- Ra2YMoO6 (No. 225), (001) in-plane biaxial strain of +0.75%: r2SCAN meta-GGA lowest Γ-point phonon frequency excluding acoustic modes (imaginary reported as negative) 85.93 cm^-1
- CaPd2Pt2Ag (No. 44): DFT (PBEsol) elastic Debye temperature θ_D 295.3 K
- LuInSe2 (No. 160), (0001) in-plane biaxial strain of -1%: DFT (PBEsol) lowest Γ-point phonon frequency excluding acoustic modes (imaginary reported as negative) 46.13 cm^-1
- RhCu2Ga (No. 123), uniaxially strained by +3% along [110]: DFT (PBEsol) cell volume per atom 13 Å³/atom
- LiCaSeCl (R3m): DFT (PBEsol) calculated direct band gap 3.033 eV
- NbMoSi4 (C2/m), at 1.5 GPa: DFT (PBEsol) density of states within about 0.2 eV of the Fermi energy 0.278 states/eV per atom
- Li6S2Se (No. 139), (001) in-plane biaxial strain of -1.5%: r2SCAN meta-GGA total (electronic + ionic) dielectric constant 7
- YCo2P2 (No. 139): vdW-DF-cx density of states within about 0.2 eV of the Fermi energy 0.483 states/eV per atom, DOS spin polarization near E_F -9.66 %, maximum site-projected spin moment 0.637 μ_B